DFT results

Compound & Symmetry & Case & Theory & Height of the lowest other order in the smallest cells, or in any if it lies clearly below the crystal, by a learned potential, in cells that it relaxed and DFT didn't [meV per atom] \\
\hline
Cu2MnGeSe4 & I-42m & pair: Cu Mn & a learned potential & 6 \\